According to r²SCAN+rVV10, a Hf atom (in C6H19HfN3; bonded to 3 N, and to 3 O of the surface) of reacted Hf(NMe2)4 (split into C6H19HfN3 (with H from the slab, on Hf and O) and C2H7N (with H from the slab, with no bond to the surface)) on hydroxyl-terminated monoclinic HfO₂ (1̄11) (terminal OH: 2.3 nm⁻², bridging OH: 2.3 nm⁻², H₂O: 2.3 nm⁻²) (coverage 0.76 per nm²) (remark: other products may be lower) has a minimum Hf–N bond length of 2.06 Å, a longest Hf–N bond length of 2.45 Å, a distance from Hf to the nearest surface O atom of 2.01 Å, a d_max(Hf–O) to the surface of 2.18 Å and a vertical position with respect to the top non-H surface atom prior to adsorption of 0.2 Å.